formula & symmetry & system & theory & remark & result \\
\hline
amorphous-phase InGaZnO$_4$ & - & O atom (bonded to 1 In, 1 Ga and 1 Zn at 1.86 to 2.13 Å), pristine, quenched model 8 & LAK on r2SCAN geometries & such values missed their lab check; a learned potential made the glass & nuclear quadrupole coupling constant C_Q of ¹⁷O -4.07 MHz \\
amorphous In-Zn oxide (In:Zn = 5:1) & - & O atom (bonded to 4 In at 2.12 to 2.52 Å), defect-free, quenched sample 1 & r2SCAN with semicore states & such values missed their lab check; a learned potential made the glass & nuclear quadrupole coupling constant C_Q of ¹⁷O -1.98 MHz \\
substitutional defect Mg_W in an unsupported 2H-WS$_2$ sheet one monolayer thick & - & - & hybrid DFT (HSE06) & not checked against measurements & neutral defect formation energy referenced to hcp Mg and bcc W 3.74 eV \\
(0001) surface of hexagonal close-packed ruthenium with one adsorbed oxygen atom per surface cell & - & surface cell area 101 Å² & DFT (r2SCAN) & not checked against measurements & fraction of reflected electrons with conserved in-plane wavevector 0.65; share of reflected electrons that change band 0.30 \\
gallium nitride (GaN) & P6$_3$mc & glide on (0001) with slip vector 1/3[1$\bar{1}$00], glide set, 3% normal extension of the slip plane, enthalpy-type fault energy at the fixed normal stress this strain produces & PBEsol on r2SCAN geometries & not checked against measurements & unstable stacking fault energy γ$_{usf}$ with relaxation only normal to the slip plane 1647 mJ/m²; γ-surface energy at the full slip vector, atoms relaxed only perpendicular to the slip plane 36.8 mJ/m² \\
an isolated pair of neutral P and W atoms & - & lowest electronic state found, head-on collision, by centre-of-mass energy & scalar-relativistic MP2 & not checked against measurements; lacks spin-orbit coupling, which matters here & apsis of the collision at 1 eV 1.663 Å; apsis of the collision at 3 eV 1.612 Å; apsis of the collision at 10 eV 1.490 Å; apsis of the collision at 30 eV 1.300 Å; apsis of the collision at 300 eV 0.806 Å \\
H-terminated Si(100)-(2×1) (one H per dimer atom) & - & etch step H2O2(g) → OH (on the site's neighbour Si) + OH (on the site's own Si), with the surface's Si-Si parted (the first reaction of H2O2 near the Si-O back bond of (*O)2(*SiH)SiH; O inserted in two of its back bonds), cell area 1.18 nm² & transition-state theory on HSE06-D3(BJ)//r2SCAN+rVV10 & r2SCAN+rVV10 missed its lab check on barriers; another bond may react more easily & log10 reaction rate (s⁻¹ per free site, from gas, 1 Torr, 25 °C) -8.9; log10 reaction rate (s⁻¹ per free site, from gas, 1 Torr, 250 °C) -4.1; log10 reaction rate (s⁻¹ per free site, from gas, 1 Torr, 600 °C) -1.3; log10 of the rate constant in s⁻¹ for passage from the adsorbed state through the TS at 25 °C -1.6; log10 of the rate constant in s⁻¹ for passage from the adsorbed state through the TS at 250 °C 4.4 \\
clean Si$_{0.5}$Ge$_{0.5}$(001) 2x1 & - & reaction PH3(g) → PH2* + H* (dissociative adsorption) at the two atoms of one dimer (bare Si and bare Si), 2.46 nm² supercell & r2SCAN+rVV10 & one random arrangement of the alloy & new P-Si bond length in the product 2.27 Å; new H-Si bond length in the product 1.49 Å \\
Ni5 cluster adsorbed on the bare WC(0001) surface with W termination & - & adsorbed without reacting with the surface & r2SCAN+rVV10 & this method missed its lab check & energy of the heaped or upright form less the flat-lying form 1.57 eV \\
titanium carbide (TiC) & Fm$\bar{3}$m & silicon atoms randomly occupying titanium lattice sites, 5.8 defects per 100 lattice sites, i.e. 12% of the Ti sublattice, static lattice, directionally averaged & LDA + Kubo-Greenwood on PBEsol geometries & not checked against measurements; the extrapolation to zero broadening is over 20% unsure; may be somewhat high, as the method gives the perfect crystal a resistivity too; functionals differ widely on it & residual (zero-temperature) resistivity 33.8 μΩ·cm; ratio of residual resistivity ρ$_0$ to defect content 5.9 μΩ cm per % of sites \\
methylated amorphous SiO2 (a model of SiOCH), with 2.8 Si-CH3 and 1.4 OH per nm², carrying the product of O-H* + Ru(PhEt)(Et-chd) → O-Ru(PhEt)(Et-chd·H)* & - & reaction Ru(PhEt)(Et-chd·H)* + H2 → Ru(Et-chd·H)(H2)* + PhEt (with further changes of bonds), 1.45 nm² cell, gas at 10 Pa & transition-state theory on optB88-vdW//r2SCAN+rVV10 & not checked against measurements; a lower path may exist; a structure isn't fully relaxed; an unconfirmed saddle; one patch of a glass that a learned potential made; other bonds change too; the saddle may be that of another motion; the slab may have a lower form; with estimated vibrations & log10 of the net rate per site in s⁻¹ at 150 °C, ignoring competing reactions -10.0; log10 of the net rate per site in s⁻¹ at 250 °C, ignoring competing reactions -7.6; log10 of the net rate per site in s⁻¹ at 350 °C, ignoring competing reactions -5.9; log10 of the net rate per site in s⁻¹ at 450 °C, ignoring competing reactions -4.6 \\
m-hafnium oxide & - & V$_\text{O}$–In$_\text{Hf}$, charge -2, spin 1/2, on the O site with 3 Hf at a mean 2.08 Å, about C1 symmetry, nucleus: Hf with 6 O at 2.10 to 2.24 Å, with the most spin & PBEsol on HSE06 geometries & - & N↑ − N↓ in the atom's Voronoi cell 0.306 electrons \\